First-principles data

- CaCu5In7 in Imm2: r²SCAN resistivity times mean free path along worst axis 17.9 ×10⁻¹⁶ Ω m²
- Ge3Te4 in R-3m, no. 166: r²SCAN+rVV10 resistivity times mean free path along worst axis 21.4 ×10⁻¹⁶ Ω m²
- Pd3PtGe2 in Ibam, no. 72: r²SCAN resistivity times mean free path along worst axis 51.0 ×10⁻¹⁶ Ω m²
- La2Rh3IrGe4 in P-4m2, no. 115: r²SCAN resistivity times mean free path along worst axis 35.2 ×10⁻¹⁶ Ω m²
- La2GeSe in C2/c: r²SCAN+rVV10 resistivity times mean free path along worst axis 157 ×10⁻¹⁶ Ω m²
- Ca2MnIr3 in R-3m: r²SCAN resistivity times mean free path along worst axis 22.8 ×10⁻¹⁶ Ω m²
- Nb12PdAl3 in Pmmm, no. 47: r²SCAN resistivity times mean free path along worst axis 18.7 ×10⁻¹⁶ Ω m²
- NiRh4ZnIn2 in P4/mmm, no. 123: r²SCAN resistivity times mean free path along worst axis 21.3 ×10⁻¹⁶ Ω m², spin polarisation of current 55 %
- Sr2Ga3Ge in Fmmm, no. 69: r²SCAN resistivity times mean free path along worst axis 60.8 ×10⁻¹⁶ Ω m²
- EuPd2As2 in I4/mmm, no. 139: r²SCAN resistivity times mean free path along worst axis 18.5 ×10⁻¹⁶ Ω m²
- Ni4Pt4Cu5 in I4/m, no. 87: r²SCAN resistivity times mean free path along worst axis 14.5 ×10⁻¹⁶ Ω m², spin polarisation of current 64 %
- RbPb2F7 in Cmmm, no. 65: r²SCAN resistivity times mean free path along worst axis 74.6 ×10⁻¹⁶ Ω m²
- Y4Ni3Al16 in P4/mmm: r²SCAN resistivity times mean free path along worst axis 58.8 ×10⁻¹⁶ Ω m²
- Sr3In2Ga9 in Immm, no. 71: r²SCAN resistivity times mean free path along worst axis 21.4 ×10⁻¹⁶ Ω m²
- V5CrRu2 in I4/mmm: r²SCAN resistivity times mean free path along worst axis 17.1 ×10⁻¹⁶ Ω m², spin polarisation of current -32 %
- Li4MgPt2Zn in P-4m2, no. 115: r²SCAN resistivity times mean free path along worst axis 16.5 ×10⁻¹⁶ Ω m²
- Ca6IrAu2 in P21/c, no. 14: r²SCAN resistivity times mean free path along worst axis 57.1 ×10⁻¹⁶ Ω m²
- YRhSi in P21/c, no. 14: r²SCAN resistivity times mean free path along worst axis 42.5 ×10⁻¹⁶ Ω m²
- Sr6Ag2N in P21/c, no. 14: r²SCAN resistivity times mean free path along worst axis 40.7 ×10⁻¹⁶ Ω m²
- YPd5Al in P4/mmm, no. 123: r²SCAN resistivity times mean free path along worst axis 18.5 ×10⁻¹⁶ Ω m²
- VPd9Al2 in P4/mmm, no. 123: r²SCAN resistivity times mean free path along worst axis 30.6 ×10⁻¹⁶ Ω m²
- Mg3Ir3Cu2B in P-62m, no. 189: r²SCAN resistivity times mean free path along worst axis 22.3 ×10⁻¹⁶ Ω m²
- Co2Pd2Pt in Immm, no. 71: r²SCAN resistivity times mean free path along worst axis 12.2 ×10⁻¹⁶ Ω m², spin polarisation of current 32 %
- YAuAl4 in Cmcm, no. 63: r²SCAN resistivity times mean free path along worst axis 25.0 ×10⁻¹⁶ Ω m²
- Y2IrPtAl4 in Amm2: r²SCAN resistivity times mean free path along worst axis 24.1 ×10⁻¹⁶ Ω m²
- HfCrB4 in Pbam, no. 55: r²SCAN resistivity times mean free path along worst axis 19.9 ×10⁻¹⁶ Ω m², spin polarisation of current -5 %
- SrPdGaSi2 in I-4m2: r²SCAN resistivity times mean free path along worst axis 26.3 ×10⁻¹⁶ Ω m²
- Sc2Zr3Fe2 in C2/m, no. 12: r²SCAN resistivity times mean free path along worst axis 60.1 ×10⁻¹⁶ Ω m²
- Th2PtP2 in P63/mmc, no. 194: r²SCAN resistivity times mean free path along worst axis 64.3 ×10⁻¹⁶ Ω m²
- Bi4As3Te in Pm: r²SCAN+rVV10 resistivity times mean free path along worst axis 26.5 ×10⁻¹⁶ Ω m²
- Ni2VSe4 in C2/m, no. 12: r²SCAN resistivity times mean free path along worst axis 87.3 ×10⁻¹⁶ Ω m²
- CsNiPaTe3 in P21/m, no. 11: r²SCAN+rVV10 resistivity times mean free path along worst axis 892 ×10⁻¹⁶ Ω m², spin polarisation of current -54 %